Simulation summary

| formula | space group | case | functional | remark | result |
|---|---|---|---|---|---|
| adsorbate-free Al (111) facet | - | surface Al atom (bonded to 9 Al, and to C of the adsorbate; 0.2 Å above the adsorbate-free surface's top heavy atom) beside intact adsorbed acetic acid, surface coverage 0.91 nm⁻² | PBEsol ΔSCF on r²SCAN+rVV10 geometries | its lab check passed, but had no case like this | core-level Al 2p3/2 binding energy (from the Fermi level, calibrated to one measured line) 72.62 eV; core-level Al 2p3/2 binding-energy shift (relative to the substrate's own line) -0.02 eV |
| cubic In₂O₃ | - | (Ge_In + N_O) complex, charge +1, spin 1/2, on the In site with 6 O at a mean 2.18 Å, about C1 symmetry, nucleus: In with 5 O at 2.13 to 2.32 Å and 1 N at 2.25 Å, 2.25 Å from the atom with the most spin | HSE | this charge is never the stable one | quadrupole coupling eQVzz/h of ¹¹⁵In 101 MHz; field-gradient asymmetry η 0.65; net spin on the atom (in its Voronoi cell) -0.005 electrons; net s spin on the atom (in its PAW sphere) -0.006 electrons; net p spin on the atom (in its PAW sphere) -0.006 electrons; net d spin on the atom (in its PAW sphere) 0.001 electrons |
| CoSi₂ | Fm3̄m | Cu_Si | PBEsol on r²SCAN geometries | not checked against measurements | solution energy (against bulk Cu and bulk Si) 1.77 eV |
| single As dopant replacing a host atom 2.1 Å under the Mo(110) surface | - | - | rev-vdW-DF2 | - | height of As above the clean surface's top atoms -2.17 Å; displacement of As from the lattice site 0.04 Å; distance from As to the nearest Mo 2.68 Å; Bader charge of As -0.63 e; largest displacement of a host atom 0.07 Å |
| SiMe3(NEt2) adsorbed on amorphous SiO2 with 4.1 F per nm² | - | coverage 0.69 per nm², intact | rev-vdW-DF2//r²SCAN+rVV10 | not checked against measurements; one small patch, and a learned potential made the glass; the surface is metastable, as it has a lower form | adsorption energy (negative if bound) -0.57 eV |
| Cu₂O(100) with a bridging OH density of 5.6 nm⁻², as a model of the native oxide on Cu | - | reaction O-H* + AlMe2(OiPr) → O-AlMe(OiPr)* + CH4 (AlMe2(OiPr) = isopropoxodimethylaluminium), surface cell area 1.43 nm², p = 10 Pa | transition-state theory on optB88-vdW//r²SCAN+rVV10 | r2SCAN+rVV10 missed its lab check on sticking probabilities; includes a rearrangement of the surface; with estimated vibrations | log10 of the net rate per site in s⁻¹, ignoring competing reactions (150 °C) 4.4; log10 of the net rate per site in s⁻¹, ignoring competing reactions (250 °C) 4.3; log10 of the net rate per site in s⁻¹, ignoring competing reactions (350 °C) 4.3; log10 of the net rate per site in s⁻¹, ignoring competing reactions (450 °C) 4.2 |
| formation of Mo(NH₂)(CO)₃* and H* from Mo(NH₃)(CO)₃* on the Mo/N-terminated β-Mo₂N(001) slab | - | - | rev-vdW-DF2 | this method missed its lab check | activation barrier from the adsorbed reactant 1.34 eV |
| Ir(C2H4)2Cp adsorbed on Al/Ir-terminated IrAl(110) | - | - | rev-vdW-DF2 | this method missed its lab check on binding energies | harmonic free energy of adsorption at 10 Pa (200 °C) 0.70 eV; harmonic free energy of adsorption at 10 Pa (300 °C) 0.97 eV; harmonic free energy of adsorption at 10 Pa (400 °C) 1.24 eV |
| gas-phase ion-pair formation e⁻ + MoOCl(OEt) → MoCl(OEt)⁺ + O⁻ + e⁻ | - | - | ωB97M-V//ωB97X-D3(BJ) | not checked against measurements | thermochemical threshold energy at 0 K 12.49 eV |
| gas-phase reaction WO2F → WOF + O | - | - | a collision-limit estimate on ωB97M(2)//PBE0-D3(BJ) with Lindemann falloff | not checked against measurements | log10 of an upper bound on the rate constant in s⁻¹ (300 °C, in 100 Pa of N2) -48.9 |
| wurtzite Al0.67Sc0.33N with B on 8.33% of the cation sites | - | (0001) film at +2% biaxial strain, one quasi-random Al28Sc16B4N48 cell, single domain | r²SCAN+rVV10 | this method missed its lab check | piezoelectric constant d33,f of a clamped film (along its normal) 18.31 pm/V |
| bare β-Si3N4(0001) | - | W atom (in F4W; bonded to 4 F, and to N of the surface) of reacted WF6 (split into F4W (on N and Si) and 2 × F (on Si)), coverage 0.67 per nm² | r²SCAN ΔSCF on r²SCAN+rVV10 geometries | its lab check passed, but had no case like this; the surface is metastable, as it has a lower form; its calibration, in a metal, may not carry over; other products may be lower; less sure, as electrons probably drifted into a level that the hole pulls down; functionals disagree widely; less sure for a transition metal in a compound | core-level W 4f7/2 binding energy (from the vacuum level of the adsorbate-free surface, calibrated to one measured line) 41.53 eV |
| amorphous InGaZnO_x (In/Ga/Zn molar ratio 1/1/2) | - | O atom (of a hydroxyl; neighbours Zn at 1.99 Å (which has 4 O), Zn at 2.19 Å (5 O), In at 2.28 Å (6 O); H at 0.969 Å; 0.97 Å from the defect) at interstitial H (charge -1; as a hydroxyl; nearest metals Zn at 2.4 Å, Zn at 2.5 Å, In at 2.7 Å, Zn at 2.8 Å and Zn at 3.3 Å) | r²SCAN | such values missed their lab check; a learned potential made the glass; metals trap two of the electrons, and in HSE06 such forms are almost never as stable as charge +1; includes a lasting rearrangement of the glass | quadrupole coupling C_Q of ¹⁷O -6.42 MHz; field-gradient asymmetry η 0.70 |
| free-standing rutile (P42/mnm) TiO₂(100) slab with 6 cation layers | - | 2×2 slab, coverage of 3 NH₃ per 54 Å² on each face | r²SCAN+rVV10 | not checked against measurements; sensitive to the arrangement of H | magnitude of the difference between its faces' vacuum levels 0.01 eV; change in ionisation energy from the bare film (from the bulk band edge, mean of both faces) -2.84 eV |
| gaseous antimony trihydride (SbH3) | - | Sb atom (bonded to 3 H), isolated molecule | r²SCAN ΔSCF on r²SCAN+rVV10 geometries | its lab check passed, but lacked some of these elements; its calibration, in a metal, may not carry over | core-level Sb 3d5/2 binding energy (from the vacuum level, calibrated to one measured line) 535.54 eV |
| Al₃Ti | I4/mmm | Al randomly substituted for Ti, tetragonal D022, Ti-site defect fraction 48%, equivalent to 12.0 in every 100 lattice sites, static atoms, orientationally averaged | LDA + Kubo-Greenwood on PBEsol geometries | not checked against measurements; a cell changed shape, which a film might not allow | residual resistivity 82.4 μΩ cm; residual resistivity per defect concentration 6.9 μΩ cm per % of sites |
| tetragonal PbTiO₃ | P4mm | P_Ti, chemical potentials referenced to the elemental phases | rev-vdW-DF2 with HSE06 band edges | not checked against measurements | formation energy with Fermi level in mid gap 3.96 eV; most stable charge with Fermi level in mid gap 1 e |
| monoclinic HfO₂ | - | C_O, most favourable atomic arrangement for each defect charge | DD-r²SCAN | its two charges lie on unlike sites or axes; not checked against measurements | transition level above valence band (+1/-2) 3.46 eV; pressure coefficient of the transition level's height above the valence band (+1/-2) 17 meV/GPa; pressure coefficient of the transition level's depth below the conduction band (+1/-2) -10 meV/GPa |
| polar orthorhombic (Pca21) Hf₀.₅Zr₀.₅O₂ with Fe on 12.5% of the cation sites and compensating vacancies on 3.12% of the O sites | - | relaxed lattice parameters and positions (zero stress), one Hf₁₄Zr₁₄Fe₄O₆₂ SQS, no configurational averaging | HSE | not checked against measurements | mean optical permittivity 4.58 |
| low-density a-InGaZnO₄ (ρ = 4.75 g/cm³) | - | In atom (bonded to 5 O; 3.56 Å from the defect) at an O vacancy holding two H (charge 0; as two H on metals; the missing O was bonded to 1 In, 1 Ga and 1 Zn; nearest metals Ga at 2.0 Å, Zn at 2.2 Å, In at 2.2 Å, Ga at 3.0 Å and Zn at 3.7 Å) | LAK on r²SCAN geometries | such values missed their lab check, which had only other elements; a learned potential made the glass | quadrupole coupling C_Q of ¹¹⁵In 357 MHz |
| a-In-Zn-O (cation ratio In:Zn = 1:2) | - | Zn atom (bonded to 4 O; to 3 O without the defect; 2.39 Å from the defect) at interstitial H (charge -1; as a hydroxyl; nearest metals Zn at 2.3 Å, Zn at 2.4 Å, Zn at 2.5 Å, In at 2.8 Å and Zn at 3.0 Å) | r²SCAN | not checked against measurements; a learned potential made the glass; metals trap two of the electrons, and in HSE06 such forms are almost never as stable as charge +1; without the cell's charged background, about 0.2 eV higher per unit of positive charge; with the core hole its sign may differ | initial-state Zn 1s binding-energy shift (relative to its element's mean in the defect-free film) -0.12 eV; initial-state Zn 1s binding-energy shift (relative to the same atom without the defect) -0.87 eV |
| isolated As⁰–Y⁰ atom pair | - | lowest state found, E(AB) − E(A) − E(B) | scalar-relativistic LDA | not checked against measurements | interaction energy (1.3 Å apart) 43.98 eV; interaction energy (1.4 Å apart) 28.31 eV; interaction energy (1.5 Å apart) 18.04 eV; interaction energy (1.6 Å apart) 10.70 eV; interaction energy (1.8 Å apart) 2.316 eV; interaction energy (2 Å apart) -1.941 eV |
| F adatom on Cl-terminated Ge(100)(2×1), both atoms of each dimer bearing one Cl | - | coverage of 0.78 nm⁻² | r²SCAN+rVV10 | a bond of the surface opens | net Bader charge on the adsorbate -0.75 e; vacuum level shift on adsorption -0.02 eV; magnitude of the adsorbate's Hirshfeld spin moment 0.00 μB |
| a-In-Ga-O (cation ratio In:Ga = 3:1) | - | Ga atom (bonded to 4 O; 3.22 Å from the defect) at interstitial H (charge -1; as H on metal; nearest metals In at 1.7 Å, Ga at 2.3 Å, In at 3.0 Å, Ga at 3.2 Å and Ga at 3.2 Å) | HSE06 on r²SCAN geometries | such values missed their lab check; a learned potential made the glass; the structure isn't a minimum in HSE06; usually not the lowest form at this charge; includes a lasting rearrangement of the glass | quadrupole coupling C_Q of ⁷¹Ga 27.8 MHz |
| the gas-phase ion-pair formation e⁻ + LaCl2(SMe) → LaCl(SMe)⁺ + Cl⁻ + e⁻ | - | - | CCSD(T)//ωB97X-D3(BJ) | not checked against measurements | thermochemical threshold energy at 0 K 7.34 eV |
| the aqueous cleavage of the Si-O bond of Si(OSiH3)F2-OSiH3 (a cluster model of SiO2) by HF with H3O⁺ | - | 3 further explicit waters, etchant at 1 mol/L, its parts already together, associative path | LC-ωPBE-D3(BJ)/SMD//B3LYP-D4 | this method missed its lab check | Gibbs energy barrier at 25 °C (largest rise from the reactants or any minimum reached first) 53.2 kJ/mol; log10 of the Eyring rate per bond in s⁻¹ (25 °C, 1 mol/L of preassociated etchant) 3.5 |
| an SnS-type monolayer of GeSe | - | at -2% strain along the armchair axis with the other axis held, in a form with the cell's two metals shifted opposite ways, on the polar form's lattice | r²SCAN | not checked against measurements; the gap closes away from the polar form, so it's sensitive to the k-mesh | energy relative to the polar form 225.62 meV per 4-atom cell |
| bare Cu(111) | - | surface Cu atom (bonded to 9 Cu, and to Mo of the adsorbate; level with the adsorbate-free surface's top heavy atom) beside the adsorbed product of the step MoO2Cl2 → MoO2Cl* + Cl*, coverage 1.14 per nm² | r²SCAN ΔSCF on r²SCAN+rVV10 geometries | its lab check passed, but had no case like this; the product may have lower forms | core-level Cu 2p3/2 binding energy (from the Fermi level, calibrated to one measured line) 933.01 eV; core-level Cu 2p3/2 binding-energy shift (relative to the substrate's own line) 0.20 eV; initial-state part of the Cu 2p3/2 shift (relative to the substrate's own line) 0.46 eV; final-state (screening) part of the Cu 2p3/2 shift (relative to the substrate's own line) -0.26 eV |
| near-interface Ge dangling bond (back bonds: 2 Ge, 1 O) in Al₂O₃ on Ge(001) | - | interface 1 (Al₂O₃ on the upper Ge(001) face), 0.8 Å into the Ge | HISS | one site in one model; the same calculation in HSE06 failed its lab check on Si and SiC | effective correlation energy U (charge 0) 0.59 eV |
| a 7-layer stack of WS2 in AbA BcB CaC AbA BcB CaC AbA stacking | - | sites lettered from the bottom, anions in capitals | HSE06 on r²SCAN+rVV10 geometries | not checked against measurements | valence band maximum relative to the vacuum above (at Γ) -5.603 eV; share of the valence band maximum on layer 1 from the bottom 0.00 %; share of the valence band maximum on layer 2 from the bottom 1 %; share of the valence band maximum on layer 3 from the bottom 4 %; share of the valence band maximum on layer 4 from the bottom 14 %; share of the valence band maximum on layer 5 from the bottom 32 % |
| Nb,N-codoped polar orthorhombic ZrO₂ (Pca2₁) with Nb on 3.12% of cation sites and N on 1.56% of anion sites | - | relaxed lattice parameters and positions (zero stress), one Zr₃₁NbO₆₃N SQS, no configurational averaging | GGA-PBEsol | not checked against measurements | mean optical permittivity 5.64 |
| 3C-SiC | F4̄3m | Ca_Si, defect conc. 1E20/cm3, q = +1, 3 unpaired e⁻, excl. free-carrier scattering | PBEsol (partly with r²SCAN force constants) + T-matrix and Boltzmann transport | the same calculation in r2SCAN missed its lab check on dopants that give free carriers; the defect's scattering is probably a little low; leaves out scattering by the defect's spin or reorientation; may not be converged in the phonon mesh; from a small supercell, whose images affect the defect strongly | lattice thermal conductivity at 300 K (free paths limited by boundaries to 20 nm) 28.1 W/(m K); lattice thermal conductivity at 300 K (free paths limited by boundaries to 100 nm) 59.1 W/(m K); lattice thermal conductivity at 300 K (free paths limited by boundaries to 1000 nm) 93.5 W/(m K) |